Rb2NaTmCl6 (Fm-3m)
functional: r²SCAN+rVV10
bulk over shear modulus: 1.79
longitudinal sound speed: 3.65 km/s
transverse sound speed: 2.06 km/s
mean sound speed: 2.30 km/s
Debye temperature: 223 K
minimum lattice thermal conductivity: 0.46 W/(m K)

Sr₂TeS (P6₃/mmc)
functional: HSE
calculated band gap: 2.38 eV

SrB₂Se₆ (Cmce)
functional: r²SCAN+rVV10
energy above hull: 21 meV/atom
cohesive energy: 4.05 eV/atom
density: 4.41 g/cm³

CdThMo3O12 (P63/m)
functional: r²SCAN shifted to the HSE06 gap
onset of direct absorption at 1 per μm: 5.27 eV
calculated onset above band gap: 0.06 eV
onset of direct absorption at 10 per μm: 5.51 eV
direct absorption at 589 nm: 0.00 per μm
efficiency of an ideal solar cell 0.5 μm thick by direct absorption: 0.0 %

Sr₂Zn₅Si₃ (P4mm)
functional: r²SCAN
remark: metallic, and in good metals electrons carry most of the heat
bulk over shear modulus: 1.39
longitudinal sound speed: 5.17 km/s
transverse sound speed: 3.13 km/s
mean sound speed: 3.46 km/s
Debye temperature: 386 K
minimum lattice thermal conductivity: 0.89 W/(m K)

La2Fe2Co15 (R-3m)
functional: r²SCAN
states at the Fermi level: 0.73 per eV per atom

MgHfPd₂ (Fm3̄m)
functional: r²SCAN
elastic constant (C11): 183 GPa
elastic constant (C12): 119 GPa
elastic constant (C44): 56.7 GPa

Sn₂SiSe₄ (P2₁/c)
functional: r²SCAN+rVV10
mean Bader basin volume (Sn): 26.1 Å³
mean Bader basin volume (Si): 8.0 Å³
mean Bader basin volume (Se): 34.2 Å³

ErSb (Pm3̄m)
functional: r²SCAN+rVV10
nearest neighbours (Er–Sb): 3.24 Å

geikielite (MgTiO₃) (R3̄)
functional: r²SCAN
electrons per atom (filled shells, Ti 3d): 2.0
band centre from the valence band top (filled shells, Ti 3d): -2.64 eV
electrons per atom (filled shells, O 2p): 5.1
band centre from the valence band top (filled shells, O 2p): -1.85 eV

Mn₆TiO₁₂ (P1̄)
functional: HSE
calculated band gap: 1.86 eV

La7Nb3W4O30 (P-1)
functional: r²SCAN
nearest neighbours (W–O): 1.79 Å
nearest neighbours (Nb–O): 1.85 Å
nearest neighbours (La–O): 2.40 Å

HfMn2Ga4 (I4/mmm)
functional: r²SCAN
calculated band gap with spin-orbit coupling: 0.00 eV

NbMnFeSn (F4̄3m)
functional: r²SCAN
states at the Fermi level: 0.38 per eV per atom

La3SbN (P4/mbm)
functional: r²SCAN+rVV10
field gradient Vzz (Sb): 3.77 ×10²¹ V/m²
field gradient's asymmetry (Sb): 0.38
quadrupole coupling size (Sb): 49.5 MHz
highest NQR line (Sb): 14.5 MHz
field gradient Vzz (N): 0.09 ×10²¹ V/m²
field gradient's asymmetry (N): 0.00

KVPS₅ (C2/m)
functional: r²SCAN+rVV10
effective density of valence states at 300 K: 7.9e+19 per cm³
distance to the next valence band of its spin: 0.63 eV
distance to the valence top of the other spin: 0.92 eV